Relaxed structures from a DFT study of the reaction AlCH3(g) + NH2* → NH(AlH(CH3))* (insertion in a surface bond) at a surface Al atom on otherwise H-covered AlN(0001)

They can include metastable forms and reference structures, such as a clean host or a free molecule. Learned potentials proposed many of the starting structures, and made any amorphous part.

A slab (Al49B3CF9H22N49), relaxed in r2SCAN+rVV10 with the first 45 atoms held:
133
Lattice="10.7519 0 0 -5.3759 9.3114 0 0 0 27.5" pbc="T T F"
F 3.006 1.156 6
F 8.248 2.026 6
F -0.502 3.026 6
F -2.37 4.259 6
F 2.872 5.129 6
F 4.874 6.13 6
F 3.006 7.363 6
F -2.504 8.233 6
F -0.502 9.234 6
B 3.584 0 6.457
B -1.792 3.104 6.457
B 3.584 6.208 6.457
H 8.96 0 6.987
H 0.896 1.552 6.987
H 6.272 1.552 6.987
H 3.584 3.104 6.987
H 0.896 4.656 6.987
H 6.272 4.656 6.987
H -1.792 6.208 6.987
H -4.48 7.76 6.987
H 0.896 7.76 6.987
N 3.584 0 7.997
N 8.96 0 7.997
N 0.896 1.552 7.997
N 6.272 1.552 7.997
N -1.792 3.104 7.997
N 3.584 3.104 7.997
N 0.896 4.656 7.997
N 6.272 4.656 7.997
N -1.792 6.208 7.997
N 3.584 6.208 7.997
N -4.48 7.76 7.997
N 0.896 7.76 7.997
Al 1.792 0 8.585
Al 7.168 0 8.585
Al -0.896 1.552 8.585
Al 4.48 1.552 8.585
Al 1.792 3.104 8.585
Al 7.168 3.104 8.585
Al -0.896 4.656 8.585
Al 4.48 4.656 8.585
Al -3.584 6.208 8.585
Al 1.792 6.208 8.585
Al -0.896 7.76 8.585
Al 4.48 7.76 8.585
N 1.785 0 10.468
N -0.894 1.549 10.478
N 4.484 1.557 10.468
N 1.792 3.104 10.46
N 7.165 3.104 10.478
N 4.482 4.648 10.469
N -0.893 4.66 10.478
N -3.584 6.209 10.466
N 1.782 6.209 10.469
N -0.891 7.755 10.467
N 4.483 7.766 10.47
N 1.791 9.309 10.46
Al 6.27 1.547 11.089
Al 0.9 1.55 11.091
Al -1.789 3.105 11.091
Al 3.584 3.1 11.092
Al 0.901 4.657 11.093
Al 6.267 4.655 11.087
Al -1.785 6.215 11.09
Al 3.58 6.207 11.072
Al -4.481 7.766 11.092
Al 0.893 7.758 11.102
Al -1.791 9.31 11.079
Al 3.581 9.309 11.09
N 6.274 1.546 12.962
N 0.903 1.55 12.965
N -1.788 3.107 13.014
N 3.578 3.097 12.965
N 0.906 4.656 12.968
N 6.263 4.657 12.969
N -1.786 6.219 12.965
N 3.578 6.205 12.959
N -4.48 7.764 12.972
N 0.892 7.764 12.978
N -1.792 9.31 12.963
N 3.578 9.305 12.965
Al 1.804 0.008 13.595
Al -0.875 1.516 13.57
Al 4.48 1.546 13.592
Al 1.794 3.1 13.61
Al 7.136 3.096 13.555
Al 4.457 4.647 13.575
Al -0.869 4.693 13.573
Al -3.575 6.211 13.558
Al 1.787 6.214 13.6
Al -0.896 7.773 13.623
Al 4.471 7.755 13.572
Al 1.787 9.309 13.615
N -3.584 6.207 15.432
N 7.171 0.007 15.479
N 4.506 1.549 15.453
N 9.853 1.538 15.465
N 1.786 3.091 15.474
N 7.163 3.126 15.474
N 4.469 4.65 15.463
N -0.883 4.673 15.475
N 1.795 6.207 15.473
N -0.903 7.759 15.502
N 4.475 7.751 15.455
N -3.598 9.309 15.482
Al -1.777 3.108 15.711
Al 6.254 4.676 15.974
Al 3.571 6.202 16.038
Al 6.27 7.757 15.965
Al 3.569 9.303 16.138
Al 3.586 0.028 16.179
Al 6.267 1.536 16.164
Al 0.905 1.557 16.18
Al 3.574 3.054 16.16
Al 0.925 4.648 16.153
Al -1.8 6.222 16.151
Al 0.895 7.766 16.155
H 6.374 1.676 17.747
H 0.935 4.662 17.748
H 6.194 4.894 17.681
H -1.987 6.103 17.737
H 6.207 7.532 17.677
H 0.978 7.733 17.748
H 3.651 9.213 17.732
H 0.777 1.535 17.761
N 3.774 6.234 17.966
H 3.293 7.072 18.307
H 3.249 5.445 18.352
Al 5.591 6.224 18.547
C 6.089 6.206 20.404
H -3.578 6.254 20.516
H 5.741 5.297 20.9
H 5.662 7.061 20.934

A slab (Al49B3CF9H22N49), relaxed in r2SCAN+rVV10 with the first 45 atoms held:
133
Lattice="10.7519 0 0 -5.3759 9.3114 0 0 0 27.5" pbc="T T F"
F 3.006 1.156 6
F 8.248 2.026 6
F -0.502 3.026 6
F -2.37 4.259 6
F 2.872 5.129 6
F 4.874 6.13 6
F 3.006 7.363 6
F -2.504 8.233 6
F -0.502 9.234 6
B 3.584 0 6.457
B -1.792 3.104 6.457
B 3.584 6.208 6.457
H 8.96 0 6.987
H 0.896 1.552 6.987
H 6.272 1.552 6.987
H 3.584 3.104 6.987
H 0.896 4.656 6.987
H 6.272 4.656 6.987
H -1.792 6.208 6.987
H -4.48 7.76 6.987
H 0.896 7.76 6.987
N 3.584 0 7.997
N 8.96 0 7.997
N 0.896 1.552 7.997
N 6.272 1.552 7.997
N -1.792 3.104 7.997
N 3.584 3.104 7.997
N 0.896 4.656 7.997
N 6.272 4.656 7.997
N -1.792 6.208 7.997
N 3.584 6.208 7.997
N -4.48 7.76 7.997
N 0.896 7.76 7.997
Al 1.792 0 8.585
Al 7.168 0 8.585
Al -0.896 1.552 8.585
Al 4.48 1.552 8.585
Al 1.792 3.104 8.585
Al 7.168 3.104 8.585
Al -0.896 4.656 8.585
Al 4.48 4.656 8.585
Al -3.584 6.208 8.585
Al 1.792 6.208 8.585
Al -0.896 7.76 8.585
Al 4.48 7.76 8.585
N 9.856 1.548 10.476
N 4.484 1.557 10.468
N 1.79 3.105 10.46
N 7.166 3.112 10.473
N 4.486 4.65 10.466
N -0.896 4.665 10.483
N -3.583 6.208 10.468
N 1.785 6.21 10.478
N -0.894 7.752 10.469
N 4.487 7.761 10.471
N -3.595 9.309 10.465
N 1.793 9.304 10.459
Al 0.899 1.546 11.087
Al 6.28 1.552 11.069
Al -1.792 3.105 11.089
Al 3.586 3.108 11.084
Al 0.897 4.657 11.089
Al 6.266 4.66 11.102
Al -1.795 6.217 11.105
Al 3.59 6.203 11.081
Al -4.478 7.76 11.104
Al 0.886 7.76 11.099
Al -1.799 9.308 11.071
Al 3.588 9.303 11.087
N 6.299 1.548 12.929
N 3.57 0.001 12.952
N 0.902 1.548 12.958
N -1.787 3.108 13.007
N 3.579 3.103 12.952
N 0.899 4.658 12.971
N 6.258 4.661 12.985
N -1.798 6.226 12.993
N 3.59 6.193 12.973
N -4.474 7.756 12.98
N 0.877 7.766 12.987
N 3.589 9.294 12.96
Al 4.499 1.549 13.522
Al 1.788 0.002 13.614
Al 7.177 0.006 13.58
Al -0.874 1.514 13.566
Al 1.798 3.091 13.585
Al 7.136 3.104 13.567
Al 4.467 4.628 13.632
Al -0.888 4.69 13.562
Al 1.8 6.215 13.554
Al 7.159 6.208 13.633
Al 4.489 7.747 13.597
Al -0.925 7.793 13.627
N 4.569 1.555 15.349
N 1.785 6.218 15.443
N 1.761 0.019 15.491
N 9.853 1.523 15.454
N 1.775 3.112 15.454
N 7.176 3.111 15.464
N 4.446 4.599 15.534
N -0.889 4.674 15.483
N 7.166 6.198 15.505
N 4.478 7.732 15.469
N -0.934 7.826 15.546
N 1.808 9.296 15.454
Al -1.78 3.088 15.722
Al 0.914 4.653 15.974
Al 3.593 6.186 16.041
Al 0.88 7.781 15.976
Al 3.543 0.181 16.142
Al 6.291 1.538 16.114
Al 3.588 9.284 16.128
Al 0.909 1.577 16.218
Al 3.56 2.94 16.181
Al 6.259 4.648 16.169
Al -1.816 6.242 16.181
Al -4.48 7.762 16.151
H 6.349 1.492 17.703
H 0.977 4.865 17.684
H 0.957 7.549 17.691
H 6.221 7.759 17.747
H 3.534 9.197 17.725
H 0.564 1.828 17.755
H 6.244 4.617 17.765
H -1.643 6.153 17.77
N 3.401 6.246 17.973
H 3.853 7.111 18.29
H 3.954 5.492 18.386
Al 1.577 6.215 18.528
C 1.076 6.185 20.385
H -0.007 6.272 20.499
H 1.387 5.253 20.864
H 1.535 7.011 20.933

A slab (Al49B3CF9H22N49), relaxed in r2SCAN+rVV10 with the first 45 atoms held:
133
Lattice="10.7519 0 0 -5.3759 9.3114 0 0 0 27.5" pbc="T T F"
F 3.006 1.156 6
F 8.248 2.026 6
F -0.502 3.026 6
F -2.37 4.259 6
F 2.872 5.129 6
F 4.874 6.13 6
F 3.006 7.363 6
F -2.504 8.233 6
F -0.502 9.234 6
B 3.584 0 6.457
B -1.792 3.104 6.457
B 3.584 6.208 6.457
H 8.96 0 6.987
H 0.896 1.552 6.987
H 6.272 1.552 6.987
H 3.584 3.104 6.987
H 0.896 4.656 6.987
H 6.272 4.656 6.987
H -1.792 6.208 6.987
H -4.48 7.76 6.987
H 0.896 7.76 6.987
N 3.584 0 7.997
N 8.96 0 7.997
N 0.896 1.552 7.997
N 6.272 1.552 7.997
N -1.792 3.104 7.997
N 3.584 3.104 7.997
N 0.896 4.656 7.997
N 6.272 4.656 7.997
N -1.792 6.208 7.997
N 3.584 6.208 7.997
N -4.48 7.76 7.997
N 0.896 7.76 7.997
Al 1.792 0 8.585
Al 7.168 0 8.585
Al -0.896 1.552 8.585
Al 4.48 1.552 8.585
Al 1.792 3.104 8.585
Al 7.168 3.104 8.585
Al -0.896 4.656 8.585
Al 4.48 4.656 8.585
Al -3.584 6.208 8.585
Al 1.792 6.208 8.585
Al -0.896 7.76 8.585
Al 4.48 7.76 8.585
N -0.894 1.548 10.478
N 4.483 1.558 10.467
N 1.792 3.103 10.462
N 7.164 3.106 10.477
N 4.485 4.648 10.467
N -0.895 4.66 10.481
N -3.585 6.209 10.462
N 1.784 6.209 10.473
N -0.894 7.754 10.47
N 4.487 7.766 10.469
N -3.592 9.31 10.466
N 1.792 9.31 10.461
Al 3.58 0.001 11.078
Al 0.9 1.546 11.091
Al 6.269 1.551 11.086
Al 3.588 3.104 11.092
Al 8.959 3.102 11.091
Al 0.898 4.655 11.088
Al 6.27 4.66 11.095
Al -1.796 6.214 11.094
Al 3.59 6.207 11.071
Al -4.478 7.762 11.102
Al 0.89 7.761 11.094
Al 3.585 9.306 11.089
N 3.577 0.003 12.961
N 0.904 1.547 12.965
N 6.273 1.548 12.957
N -1.792 3.102 13.012
N 3.583 3.103 12.964
N 0.902 4.655 12.97
N 6.268 4.664 12.971
N -1.799 6.216 12.973
N 3.591 6.205 12.956
N -4.473 7.759 12.978
N 0.889 7.766 12.975
N 3.582 9.301 12.963
Al 1.804 6.215 13.547
Al 7.17 0.008 13.59
Al -0.875 1.514 13.568
Al 4.479 1.548 13.589
Al 1.801 3.09 13.588
Al 7.126 3.105 13.57
Al 4.477 4.649 13.598
Al -0.887 4.687 13.556
Al 7.164 6.211 13.624
Al -0.914 7.775 13.597
Al 4.489 7.755 13.592
Al -3.58 9.31 13.621
N 4.502 1.56 15.449
N 1.797 6.213 15.434
N 1.779 0.014 15.496
N 9.851 1.529 15.463
N 1.784 3.105 15.464
N 7.157 3.107 15.467
N -0.884 4.659 15.473
N 4.476 4.652 15.477
N -3.574 6.205 15.494
N -0.906 7.766 15.481
N 4.478 7.753 15.462
N 1.79 9.306 15.467
Al 8.955 3.09 15.709
Al 0.919 4.654 15.978
Al 3.601 6.206 16.031
Al 0.882 7.769 15.97
Al 3.577 9.289 16.135
Al 3.575 0.05 16.178
Al 6.264 1.542 16.158
Al 0.9 1.56 16.179
Al 3.585 3.073 16.157
Al 6.266 4.667 16.157
Al -1.803 6.228 16.166
Al -4.477 7.763 16.155
H 6.35 1.528 17.744
H 0.961 4.877 17.682
H 0.953 7.547 17.681
H 6.184 7.73 17.747
H 3.533 9.214 17.731
H 0.737 1.735 17.754
H 6.23 4.64 17.75
H -1.624 6.139 17.752
N 3.407 6.238 17.961
H 3.931 5.45 18.348
H 3.888 7.076 18.303
Al 1.583 6.221 18.521
C 1.09 6.199 20.38
H 0.007 6.257 20.496
H 1.431 5.284 20.871
H 1.528 7.046 20.914

A slab (Al49B3CF9H22N49), relaxed in r2SCAN+rVV10 with the first 45 atoms held:
133
Lattice="10.7519 0 0 -5.3759 9.3114 0 0 0 27.5" pbc="T T F"
F 3.006 1.156 6
F 8.248 2.026 6
F -0.502 3.026 6
F -2.37 4.259 6
F 2.872 5.129 6
F 4.874 6.13 6
F 3.006 7.363 6
F -2.504 8.233 6
F -0.502 9.234 6
B 3.584 0 6.457
B -1.792 3.104 6.457
B 3.584 6.208 6.457
H 8.96 0 6.987
H 0.896 1.552 6.987
H 6.272 1.552 6.987
H 3.584 3.104 6.987
H 0.896 4.656 6.987
H 6.272 4.656 6.987
H -1.792 6.208 6.987
H -4.48 7.76 6.987
H 0.896 7.76 6.987
N 3.584 0 7.997
N 8.96 0 7.997
N 0.896 1.552 7.997
N 6.272 1.552 7.997
N -1.792 3.104 7.997
N 3.584 3.104 7.997
N 0.896 4.656 7.997
N 6.272 4.656 7.997
N -1.792 6.208 7.997
N 3.584 6.208 7.997
N -4.48 7.76 7.997
N 0.896 7.76 7.997
Al 1.792 0 8.585
Al 7.168 0 8.585
Al -0.896 1.552 8.585
Al 4.48 1.552 8.585
Al 1.792 3.104 8.585
Al 7.168 3.104 8.585
Al -0.896 4.656 8.585
Al 4.48 4.656 8.585
Al -3.584 6.208 8.585
Al 1.792 6.208 8.585
Al -0.896 7.76 8.585
Al 4.48 7.76 8.585
N 9.856 1.548 10.477
N 4.485 1.557 10.468
N 1.789 3.105 10.458
N 7.168 3.11 10.475
N 4.482 4.649 10.467
N -0.893 4.664 10.48
N -3.583 6.207 10.472
N 1.784 6.21 10.473
N -0.891 7.753 10.467
N 4.484 7.761 10.473
N -3.593 9.31 10.466
N 1.793 9.303 10.458
Al 0.899 1.55 11.088
Al 6.281 1.548 11.071
Al -1.787 3.108 11.09
Al 3.581 3.105 11.085
Al 0.9 4.659 11.095
Al 6.262 4.656 11.094
Al -1.784 6.217 11.099
Al 3.58 6.203 11.082
Al -4.482 7.764 11.095
Al 0.889 7.757 11.107
Al -1.794 9.306 11.072
Al 3.583 9.306 11.089
N 6.3 1.547 12.932
N 0.902 1.548 12.96
N -1.781 3.112 13.011
N 3.573 3.098 12.952
N 0.904 4.66 12.97
N 6.252 4.655 12.982
N -1.786 6.227 12.984
N 3.577 6.193 12.975
N -4.481 7.761 12.976
N 0.882 7.764 12.989
N -1.798 9.309 12.954
N 3.583 9.299 12.962
Al 4.501 1.549 13.525
Al 7.146 3.098 13.549
Al 1.798 0.009 13.593
Al -0.873 1.516 13.57
Al 1.789 3.098 13.606
Al 4.446 4.627 13.61
Al -0.868 4.697 13.581
Al -3.58 6.208 13.565
Al 1.784 6.215 13.607
Al 4.469 7.748 13.576
Al -0.904 7.79 13.649
Al 1.793 9.309 13.605
N 4.574 1.55 15.354
N 7.157 6.199 15.44
N 7.186 0 15.467
N 9.855 1.535 15.46
N 1.77 3.092 15.463
N 7.181 3.134 15.466
N 4.441 4.597 15.523
N -0.884 4.69 15.49
N 1.784 6.216 15.483
N 4.472 7.734 15.459
N -3.607 9.307 15.486
N -0.933 7.815 15.554
Al -1.763 3.109 15.719
Al 6.245 4.662 15.981
Al 6.262 7.751 15.96
Al 3.569 0.153 16.138
Al 6.296 1.54 16.121
Al 3.562 6.185 16.053
Al 3.577 9.299 16.134
Al 0.914 1.563 16.218
Al 3.54 2.918 16.189
Al 0.928 4.647 16.151
Al -1.811 6.24 16.162
Al 0.893 7.783 16.163
H 6.385 1.67 17.706
H 0.987 4.647 17.748
H 6.2 4.891 17.694
H 6.211 7.534 17.678
H 3.64 9.195 17.728
H 0.633 1.549 17.779
H -2.003 6.139 17.751
H 0.971 7.763 17.757
N 3.776 6.245 17.98
H 3.32 7.105 18.302
H 3.23 5.485 18.393
Al 5.598 6.227 18.553
C 6.096 6.213 20.411
H -3.576 6.317 20.526
H 5.798 5.279 20.894
H 5.622 7.034 20.953

A slab (Al49B3CF9H22N49), relaxed in r2SCAN+rVV10 with the first 45 atoms held:
133
Lattice="10.7519 0 0 -5.3759 9.3114 0 0 0 27.5" pbc="T T F"
F 3.006 1.156 6
F 8.248 2.026 6
F -0.502 3.026 6
F -2.37 4.259 6
F 2.872 5.129 6
F 4.874 6.13 6
F 3.006 7.363 6
F -2.504 8.233 6
F -0.502 9.234 6
B 3.584 0 6.457
B -1.792 3.104 6.457
B 3.584 6.208 6.457
H 8.96 0 6.987
H 0.896 1.552 6.987
H 6.272 1.552 6.987
H 3.584 3.104 6.987
H 0.896 4.656 6.987
H 6.272 4.656 6.987
H -1.792 6.208 6.987
H -4.48 7.76 6.987
H 0.896 7.76 6.987
N 3.584 0 7.997
N 8.96 0 7.997
N 0.896 1.552 7.997
N 6.272 1.552 7.997
N -1.792 3.104 7.997
N 3.584 3.104 7.997
N 0.896 4.656 7.997
N 6.272 4.656 7.997
N -1.792 6.208 7.997
N 3.584 6.208 7.997
N -4.48 7.76 7.997
N 0.896 7.76 7.997
Al 1.792 0 8.585
Al 7.168 0 8.585
Al -0.896 1.552 8.585
Al 4.48 1.552 8.585
Al 1.792 3.104 8.585
Al 7.168 3.104 8.585
Al -0.896 4.656 8.585
Al 4.48 4.656 8.585
Al -3.584 6.208 8.585
Al 1.792 6.208 8.585
Al -0.896 7.76 8.585
Al 4.48 7.76 8.585
N 1.785 0 10.468
N -0.894 1.549 10.478
N 4.484 1.557 10.468
N 1.792 3.104 10.46
N 7.165 3.104 10.478
N 4.482 4.648 10.469
N -0.893 4.66 10.478
N -3.584 6.209 10.466
N 1.782 6.209 10.469
N -0.891 7.755 10.467
N 4.483 7.766 10.47
N 1.791 9.309 10.46
Al 6.27 1.547 11.089
Al 0.9 1.55 11.091
Al -1.789 3.105 11.091
Al 3.584 3.1 11.093
Al 0.901 4.657 11.093
Al 6.267 4.655 11.087
Al -1.785 6.215 11.09
Al 3.58 6.207 11.072
Al -4.481 7.766 11.092
Al 0.893 7.758 11.102
Al -1.791 9.31 11.079
Al 3.581 9.309 11.09
N 6.274 1.546 12.962
N 0.903 1.55 12.965
N -1.788 3.107 13.014
N 3.578 3.097 12.965
N 0.906 4.656 12.968
N 6.263 4.657 12.969
N -1.786 6.219 12.965
N 3.578 6.205 12.959
N -4.479 7.764 12.972
N 0.892 7.764 12.978
N -1.792 9.31 12.963
N 3.578 9.305 12.965
Al 1.804 0.008 13.595
Al -0.875 1.516 13.57
Al 4.48 1.546 13.593
Al 1.794 3.1 13.61
Al 7.136 3.096 13.555
Al 4.457 4.647 13.576
Al -0.869 4.693 13.573
Al -3.575 6.211 13.558
Al 1.787 6.214 13.6
Al -0.896 7.773 13.623
Al 4.471 7.755 13.572
Al 1.787 9.309 13.615
N -3.584 6.207 15.432
N 7.171 0.007 15.48
N 4.506 1.549 15.453
N 9.853 1.538 15.465
N 1.786 3.092 15.475
N 7.163 3.126 15.474
N 4.469 4.65 15.463
N -0.883 4.673 15.475
N 1.795 6.207 15.473
N -0.903 7.759 15.502
N 4.475 7.751 15.455
N -3.598 9.309 15.482
Al -1.777 3.108 15.711
Al 6.254 4.676 15.975
Al 3.571 6.202 16.038
Al 6.27 7.757 15.965
Al 3.569 9.303 16.138
Al 3.586 0.028 16.18
Al 6.267 1.536 16.164
Al 0.905 1.557 16.18
Al 3.574 3.054 16.16
Al 0.925 4.648 16.154
Al -1.8 6.222 16.151
Al 0.895 7.766 16.155
H 6.375 1.675 17.747
H 0.934 4.663 17.748
H 6.195 4.895 17.681
H -1.987 6.103 17.737
H 6.207 7.532 17.677
H 0.978 7.733 17.748
H 3.651 9.213 17.732
H 0.776 1.535 17.761
N 3.774 6.234 17.966
H 3.293 7.072 18.308
H 3.249 5.444 18.352
Al 5.591 6.224 18.547
C 6.09 6.206 20.404
H -3.58 6.29 20.517
H 5.774 5.28 20.891
H 5.633 7.039 20.943

A slab (Al49B3CF9H22N49), relaxed in r2SCAN+rVV10 with the first 45 atoms held:
133
Lattice="10.7519 0 0 -5.3759 9.3114 0 0 0 27.5" pbc="T T F"
F 3.006 1.156 6
F 8.248 2.026 6
F -0.502 3.026 6
F -2.37 4.259 6
F 2.872 5.129 6
F 4.874 6.13 6
F 3.006 7.363 6
F -2.504 8.233 6
F -0.502 9.234 6
B 3.584 0 6.457
B -1.792 3.104 6.457
B 3.584 6.208 6.457
H 8.96 0 6.987
H 0.896 1.552 6.987
H 6.272 1.552 6.987
H 3.584 3.104 6.987
H 0.896 4.656 6.987
H 6.272 4.656 6.987
H -1.792 6.208 6.987
H -4.48 7.76 6.987
H 0.896 7.76 6.987
N 3.584 0 7.997
N 8.96 0 7.997
N 0.896 1.552 7.997
N 6.272 1.552 7.997
N -1.792 3.104 7.997
N 3.584 3.104 7.997
N 0.896 4.656 7.997
N 6.272 4.656 7.997
N -1.792 6.208 7.997
N 3.584 6.208 7.997
N -4.48 7.76 7.997
N 0.896 7.76 7.997
Al 1.792 0 8.585
Al 7.168 0 8.585
Al -0.896 1.552 8.585
Al 4.48 1.552 8.585
Al 1.792 3.104 8.585
Al 7.168 3.104 8.585
Al -0.896 4.656 8.585
Al 4.48 4.656 8.585
Al -3.584 6.208 8.585
Al 1.792 6.208 8.585
Al -0.896 7.76 8.585
Al 4.48 7.76 8.585
N -0.893 1.547 10.478
N 4.483 1.557 10.471
N 1.792 3.104 10.459
N 7.164 3.104 10.484
N -0.894 4.661 10.478
N 4.483 4.651 10.47
N -3.585 6.209 10.462
N 1.785 6.21 10.467
N -0.891 7.753 10.467
N 4.484 7.766 10.467
N -3.591 9.308 10.467
N 1.791 9.31 10.462
Al 0.902 1.547 11.089
Al 6.268 1.545 11.089
Al -1.786 3.104 11.088
Al 3.583 3.104 11.088
Al 0.902 4.661 11.088
Al 6.269 4.662 11.089
Al -1.792 6.215 11.092
Al 3.582 6.213 11.077
Al 0.892 7.756 11.099
Al 6.268 7.763 11.099
Al -1.794 9.306 11.077
Al 3.584 9.304 11.092
N 0.908 1.547 12.961
N 6.269 1.543 12.972
N -1.784 3.104 13.013
N 3.577 3.104 12.964
N 0.908 4.661 12.961
N 6.269 4.665 12.972
N -1.797 6.219 12.967
N 3.582 6.213 12.961
N 0.893 7.761 12.975
N 6.269 7.758 12.975
N -1.794 9.306 12.96
N 3.579 9.3 12.967
Al 7.142 3.104 13.53
Al -0.867 1.507 13.562
Al 4.463 1.544 13.569
Al 1.784 3.104 13.592
Al -0.867 4.701 13.562
Al 4.463 4.664 13.57
Al -3.582 6.223 13.602
Al 1.797 6.216 13.609
Al -0.897 7.765 13.617
Al 4.479 7.755 13.617
Al -3.579 9.303 13.609
Al 1.794 9.297 13.602
N 7.16 0.011 15.481
N -0.878 1.537 15.454
N 4.479 1.563 15.453
N 1.793 3.104 15.461
N 7.172 3.104 15.457
N 4.48 4.644 15.453
N -0.877 4.67 15.454
N 1.787 6.216 15.475
N 7.16 6.196 15.481
N -0.907 7.746 15.489
N 4.468 7.773 15.489
N -3.589 9.303 15.475
Al -1.757 3.104 15.67
Al 6.257 1.536 15.99
Al 3.566 3.104 16.026
Al 6.257 4.671 15.99
Al 0.92 1.545 16.148
Al 0.92 4.663 16.148
Al 8.951 0.001 16.168
Al -1.801 6.207 16.168
Al 3.573 6.222 16.152
Al 0.884 7.756 16.17
Al 6.26 7.763 16.17
Al -1.802 9.297 16.152
H 8.897 0.172 17.749
H 0.935 1.605 17.74
H 6.198 1.812 17.697
H 6.198 4.396 17.697
H 0.934 4.603 17.74
H -1.855 6.035 17.749
H 6.277 7.705 17.758
H 0.899 7.816 17.758
N 3.729 3.104 17.959
H 3.214 2.287 18.307
H 3.215 3.92 18.307
Al 5.524 3.104 18.567
C 6.038 3.105 20.421
H 7.124 3.106 20.532
H 5.653 2.222 20.936
H 5.652 3.988 20.935
